A Cl atom (in Cl3Ta; bonded to Ta, and to Ni of the surface; one of 2 alike) of reacted TaCl5 (split into Cl3Ta (on Ni and Si) and 2 × Cl (on Si)) on pristine NiSi(010) in the Pnma setting with b as the smallest lattice parameter (coverage 0.89 per nm²) was studied in PBEsol ΔSCF on r2SCAN+rVV10 geometries (remark: not checked against measurements; the thin slab distorts; the surface is metastable, as it has a lower form; other products may be lower), where its ΔE$_{B}$(Cl 2p3/2) + Φ(adsorbate-free surface), relative to the average over 5 Cl bonded to Ta in gaseous TaCl$_{5}$ equals -1.96 eV.
Within r2SCAN ΔSCF on r2SCAN+rVV10 geometries, a Cl atom (in Cl4W; bonded to W) of the adsorbed product of the step WCl5 → WCl4* + Cl* on clean Pd(111) (coverage 0.95 per nm²) (remark: not checked against measurements; the product may have lower forms) is found to have a Cl 2p3/2 binding energy shift relative to Cl bonded to H in gas-phase HCl (work function of the adsorbate-free surface added) of -4.03 eV, a Cl 2p3/2 BE shift, initial-state part (adsorbate-free surface WF added, reference: Cl bonded to H in gas-phase HCl) of 0.24 eV and an electronic relaxation part of the work-function-corrected chlorine 2p3/2 XPS shift vs. Cl attached to H in HCl vapour (Φ of the adsorbate-free surface added) of -4.27 eV.
Within r2SCAN ΔSCF on r2SCAN+rVV10 geometries, a Cl atom (bonded to Al of the surface; accepting 2 H bonds from O) of reacted SiMe3Cl (split into C3H9Si (on O) and Cl (on Al)) on hydroxylated α-Al2O3(1-102), with 4.1 terminal OH and 4.1 bridging OH per nm² (coverage 0.82 per nm²) (remark: not checked against measurements; other products may be lower) is found to have a shift in chlorine 2p3/2 binding energy from that of chlorine bonded to silicon in trimethylchlorosilane (TMCS) vapor of -1.69 eV, an initial-state part of the Cl 2p3/2 shift (relative to Cl bonded to Si in gaseous SiMe3Cl) of -0.58 eV and a final-state (screening) part of the Cl 2p3/2 shift (relative to Cl bonded to Si in gaseous SiMe3Cl) of -1.11 eV.
A Cl atom (in ClF; bonded to F) of reacted ClF3 (split into ClF2 (on Hf) and F (on Hf)) on a-HfO$_{2}$ (6.7 F/nm²) (coverage 0.84 per nm²) was studied in HSE06 ΔSCF on r2SCAN+rVV10 geometries (remark: not checked against measurements; one small patch, and a learned potential made the glass; the surface is metastable, as it has a lower form; other products may be lower; less sure, as electrons probably drifted into a level that the hole pulls down), where its E$_{B}$(Cl 2p3/2) − E$_{B}$(Cl 2p3/2 of Cl bonded to 3 F in gas-phase ClF$_{3}$) equals -6.52 eV.
Within RPBE ΔSCF on r2SCAN+rVV10 geometries, a Cl atom (bonded to Si, and to Mo of the surface; one of 2 alike) of intact adsorbed SiMeCl3 on clean Mo(110) (coverage 0.89 per nm²) (remark: not checked against measurements; at best metastable, as a reacted form is lower) is found to have a core-level Cl 2p3/2 binding-energy shift (relative to Cl bonded to Si in gaseous SiMeCl3, after adding the adsorbate-free surface's work function) of -1.16 eV.
A Cl atom (bonded to 4 Cu of the surface) of reacted SiHCl3 (split into Cl2HSi (on Cu) and Cl (on Cu)) on clean Cu(100) (coverage 0.99 per nm²) was studied in r2SCAN ΔSCF on r2SCAN+rVV10 geometries (remark: not checked against measurements; other products may be lower), where its Cl 2p3/2 binding energy shift relative to Cl bonded to Si in gas-phase SiHCl$_{3}$ (work function of the adsorbate-free surface added) equals -3.39 eV, its Cl 2p3/2 BE shift, initial-state part (adsorbate-free surface WF added, reference: Cl bonded to Si in gas-phase SiHCl$_{3}$) equals 0.01 eV and its electronic relaxation part of the work-function-corrected chlorine 2p3/2 XPS shift vs. Cl attached to Si in SiHCl$_{3}$ vapour (Φ of the adsorbate-free surface added) equals -3.40 eV.
Within PBEsol ΔSCF on r2SCAN+rVV10 geometries, a Cl atom (bonded to In of the surface) of reacted HfCl4 (split into Cl3Hf (on In and O) and Cl (on In)) on hydroxyl-terminated bixbyite In$_{2}$O$_{3}$(111) with 3.4 bridging OH groups per square nanometer (coverage 0.56 per nm²) (remark: not checked against measurements; other products may be lower) is found to have a Cl 2p3/2 binding energy shift relative to Cl bonded to Hf in gas-phase HfCl$_{4}$ of -4.04 eV.
Within r2SCAN ΔSCF on r2SCAN+rVV10 geometries, a Cl atom (bonded to 3 Ru of the surface) of the adsorbed product of the step TaCl5 → TaCl4* + Cl* on clean Ru(0001) (coverage 0.99 per nm²) (remark: not checked against measurements; the product may have lower forms) is found to have a ΔE$_{B}$(Cl 2p3/2) + Φ(adsorbate-free surface), relative to the average over 5 Cl bonded to Ta in gaseous TaCl$_{5}$ of -2.09 eV, an initial-state part of the Cl 2p3/2 shift (relative to Cl bonded to Ta in gaseous TaCl5, a mean over 5 such atoms, after adding the adsorbate-free surface's work function) of 0.63 eV and a final-state (screening) part of the Cl 2p3/2 shift (relative to Cl bonded to Ta in gaseous TaCl5, a mean over 5 such atoms, after adding the adsorbate-free surface's work function) of -2.72 eV.
A Cl atom (in AlCl2; bonded to Al; one of 2 alike) of the adsorbed product of the step AlCl3 → AlCl2* + Cl* on unpassivated germanium (100) in the p(2×2) tilted-dimer structure (coverage 0.78 per nm²) was studied in PBEsol ΔSCF on r2SCAN+rVV10 geometries (remark: not checked against measurements; the product may have lower forms), where its Cl 2p3/2 binding energy shift relative to Cl bonded to Al in gas-phase AlCl$_{3}$ equals -3.28 eV.
Within PBEsol ΔSCF on r2SCAN+rVV10 geometries, a Cl atom (bonded to Ti of the surface) of the adsorbed product of the step AlCl3 → AlCl2* + Cl* on bare TiN(100) (coverage 0.86 per nm²) (remark: not checked against measurements; the product may have lower forms) is found to have a Cl 2p3/2 binding energy shift relative to Cl bonded to Al in gas-phase AlCl$_{3}$ (work function of the adsorbate-free surface added) of -5.59 eV.
Within HSE06 ΔSCF on r2SCAN+rVV10 geometries, a Cl atom (bonded to Si of the surface) of reacted HCl (split into Cl (on Si) and H (on C)) on clean 4H-SiC (11$\bar{2}$0) (coverage 0.93 per nm²) (remark: not checked against measurements; other products may be lower) is found to have a Cl 2p3/2 binding energy shift relative to Cl bonded to H in gas-phase HCl of -3.38 eV.
Within r2SCAN ΔSCF on r2SCAN+rVV10 geometries, a Cl atom (in AlCl2; bonded to Al) of the adsorbed product of the step O-H* + AlCl3 → O-AlCl2* + HCl on a-Ta$_{2}$O$_{5}$ functionalized with OH at 4.7 groups/nm² (coverage 0.79 per nm²) (remark: not checked against measurements; one small patch, and a learned potential made the glass; the surface is metastable, as it has a lower form; the product may have lower forms) is found to have a Cl 2p3/2 binding energy shift relative to Cl bonded to Al in gas-phase AlCl$_{3}$ of -3.52 eV, an initial-state component of the Cl 2p3/2 binding energy shift with respect to Cl bound to Al in gaseous AlCl$_{3}$ of -2.56 eV and a final-state contribution to the Cl 2p3/2 core-level shift relative to Cl bonded to Al in gas-phase AlCl$_{3}$ of -0.96 eV.
Within PBEsol ΔSCF on r2SCAN+rVV10 geometries, a Cl atom (in Cl4Si2; bonded to Si, and to Si of the surface; Cl-Si 2.41 Å, Cl-surface Si 2.15 Å; one of 2 alike) of reacted Si2Cl6 (split into Cl4Si2 (on N and Si) and 2 × Cl (on Si)) on bare β-Si3N4(0001) (coverage 0.67 per nm²) (remark: not checked against measurements; the surface is metastable, as it has a lower form; other products may be lower) is found to have a Cl 2p3/2 binding energy shift relative to Cl bonded to Si in gas-phase Si$_{2}$Cl$_{6}$ of -0.86 eV.
Within RPBE ΔSCF on r2SCAN+rVV10 geometries, a Cl atom (in Cl2Hf; bonded to Hf, and to 2 Ti of the surface; one of 2 alike) of reacted HfCl4 (split into Cl2Hf (on Ti) and 2 × Cl (on Ti)) on clean Ti(0001) (coverage 0.84 per nm²) (remark: not checked against measurements; other products may be lower) is found to have a Cl 2p3/2 binding energy shift relative to Cl bonded to Hf in gas-phase HfCl$_{4}$ (work function of the adsorbate-free surface added) of -1.97 eV.
A Cl atom (in Cl4Ta; bonded to Ta, and to Ga of the surface; Cl-Ta 2.71 Å, Cl-surface Ga 2.26 Å) of reacted TaCl5 (split into Cl4Ta (on Ga and O) and Cl (on Ga)) on bare β-Ga2O3(010) (coverage 0.73 per nm²) was studied in PBEsol ΔSCF on r2SCAN+rVV10 geometries (remark: not checked against measurements; the surface is metastable, as it has a lower form; other products may be lower), where its Cl 2p3/2 core-level shift vs. the mean of the 5 Cl atoms bonded to Ta in gas-phase TaCl$_{5}$ equals -1.04 eV.
A Cl atom (bonded to W) of intact adsorbed WCl5 on clean Al(111) (coverage 0.91 per nm²) was studied in RPBE ΔSCF on r2SCAN+rVV10 geometries (remark: not checked against measurements; may be in another magnetic state; a charge-transfer final state, so the main line may lie higher), where its Cl 2p3/2 binding energy shift relative to Cl bonded to H in gas-phase HCl (work function of the adsorbate-free surface added) equals -6.14 eV.